1. rhombohedral AgRhS2 (R-3m): r²SCAN hole conductivity effective mass (directional harmonic mean) 0.924 m_0
2. rhombohedral KScC2O6 (R-3): GGA-PBEsol (remark: doubtful) hole conductivity effective mass (directional harmonic mean) 3.018 m_0
3. rhombohedral Cu2TeCl6 (R-3): r2SCAN+D3(BJ) (remark: doubtful) hole conductivity effective mass (directional harmonic mean) 3.610 m_0
4. tetragonal NaLiSrSiO4 (I-4): OFR2 hole conductivity effective mass (directional harmonic mean) 5.050 m_0, mixing energy relative to Li2SrSiO4 and Na2SrSiO4 in the I-42m structure -13.82 meV atom⁻¹
5. monoclinic aluminium niobate (AlNbO4) (P2/c): GGA-PBEsol (remark: doubtful) hole conductivity effective mass (directional harmonic mean) 2.079 m_0
6. rhombohedral LaAgSeTe (R-3m): GGA-PBEsol hole conductivity effective mass (directional harmonic mean) 0.652 m_0
7. monoclinic BaPbHgO2Br2 (Cm): r2SCAN+rVV10 (remark: doubtful) hole conductivity effective mass (directional harmonic mean) 2.786 m_0
8. rhombohedral ordered Mg0.2Cd0.8S0.4Te0.6 (R3m): TASK hole conductivity effective mass (directional harmonic mean) 0.387 m_0